Simulation summary

* H diffusion along the coincidence interface of Ir(111) with N-terminated WC-type TaN(0001), matched at 16:13 surface cells, rotated by 13.9°, TaN strained by 2.7% and 2.7%: DFT (r2SCAN) (remark: this method missed its lab check; an idealized interface) energy barrier for interstitial hydrogen migration parallel to [-101] 0.88 eV, energy barrier for interstitial hydrogen migration parallel to [1-21] 0.88 eV
* B* on Mo(100), 1.3 × 10¹⁴ B atoms/cm², lowest-energy position: rev-vdW-DF2 largest shift in a host atom's position 0.32 Å, host deformation energy 0.36 eV
* product complex of VCl4 + Al(N(CH3)2)3 = V(N(CH3)2)Cl3 + Al(N(CH3)2)2Cl (gas-phase ligand exchange), spin doublet: ωB97X-D3(BJ) aluminum–chlorine distance for the bond that the reaction forms 2.13 Å, MBO of the Al–Cl bond that forms in the reaction 1.08
* elementary step SiHCl3* → SiHCl2* + Cl* on the Co/Si-terminated CoSi(100) surface precovered by 2.6 acac nm⁻², 1.56 nm² cell, acac: acetylacetonate: rev-vdW-DF2 (remark: not checked against measurements) reaction energy with each species adsorbed separately -0.70 eV
* bare Ru(0001) surface, band of the C-H stretch of CH3 bonded to N (the 5th highest in wavenumber of 7 such; 2 modes per cell) at the reacting site after the step Ta(NMe2)5 → Ta(NMe2)4* + NMe2*, in-plane cell area of 1.0 nm²: DFT (PBEsol) (remark: another conformer than in r2SCAN+rVV10; the product may have lower forms) mean bond distance of the stretching bonds 1.119 Å
* diamond cubic silicon (Fd-3m, cubic), substitutional Se dopant next to interstitial Ni, minimum-energy configuration at every charge state: DFT (r2SCAN) minimum principal component of the elastic dipole tensor, charge state +2, Fermi level at the valence band maximum (positive for expansion) 5.1 eV, elastic dipole P_mid (intermediate eigenvalue, positive for outward expansion of the crystal), charge +2, EF = VBM 5.8 eV, maximum principal elastic dipole, charge +2, EF − E_VBM = 0 (positive for expansion) 9.0 eV
* elementary step IrCl3* → IrCl2* + Cl* on Si-covered Ir(111) with 7.8 preadsorbed Si atoms per nm², in-plane cell area 1.03 nm²: RPBE//rev-vdW-DF2 (remark: the surface itself rearranges; a pose with a barely broken bond is lower; an adsorbed state may be short-lived; it may split as it lands) intrinsic activation energy of the surface step, from the adsorbed reactant 0.05 eV
* Al(CH3)2_ad on the RhAl(110) facet terminated by both Al and Rh and already bearing PF3 at a surface density of 3.0 nm⁻², in-plane cell area 1.01 nm²: r2SCAN+rVV10//rev-vdW-DF2 (remark: the same calculation in rev-vdW-DF2 missed its lab check on clean surfaces) formation energy referenced to solid Al and gas-phase CH4 and H2 -0.27 eV, shift in adsorption energy vs. the clean surface (positive if weaker) -0.04 eV